Calculated properties

beryllium oxide (space group No. 216)
functional: r²SCAN
bulk modulus K: 221 GPa
expt.: BeO (P63mc): bulk modulus 220.1 GPa (adiabatic)

MgCdGe2BiAs3 (space group P1)
functional: PET-OMat-S (machine-learned potential)
bulk modulus K: 44 GPa